Calculated properties

DFT-r2SCAN predicts that MnNb2N3 in P63/mmc, #194 has a volume of 10 Å³/atom.
DFT-r2SCAN predicts that Sc2SnO5 in P-1, #2 (nonmagnetic calculation) has a volume of 12 Å³/atom.
DFT-r2SCAN gives BaMoS3 in Pnma, #62 (nonmagnetic calculation) a volume of 23 Å³/atom.
r2SCAN+rVV10 gives ScPS4 in P-1 a volume of 23 Å³/atom.